Simulation summary

magnesium orthostannate (Pbam, No. 55); MACE-MPA-0 (machine-learned potential); formation energy from the elements: -2.39 eV per atom
MoNi$_{8}$V$_{3}$ (C2/m, No. 12); GGA-PBEsol; formation energy from the elements: -0.23 eV per atom